Computed values

Task: estimate the DFT-PBEsol result for Zn2Rh3Ca (space group P6/mmm, no. 191).
Answer: net spin moment 0.00 μ_B/atom

Task: estimate the r2SCAN+rVV10 result for Nb3Sb2Te5 (space group I-43m).
Answer: net spin moment 0.00 μ_B/atom